DFT results

crystal & system & method & remark & energy relative to the start at s = 1.4 Å [meV per 4-atom cell] & energy relative to the start at s = 1.57 Å [meV per 4-atom cell] & energy relative to the start at s = 1.74 Å [meV per 4-atom cell] \\
\hline
monolayer SnGeSSe adopting the SnS structure, with Ge and Se located above Sn and S & fixed-cell uniform switching path, s the path length in the coordinates of every atom & r2SCAN+rVV10 & not checked against measurements & 176.5 & 48.1 & 0.1 \\